Simulation summary

| formula | symmetry | system | functional | calculated widest gap in the density of states around EF [eV] | calculated HOMO-LUMO energy gap ΔEHL [eV] |
|---|---|---|---|---|---|
| Hg2Cd2MgTe5 | Cm, #8 | Zn substituting for Hg (site 1 of 2), 1 in 6 | DFT-PBEsol | 0.452 | 0.452 |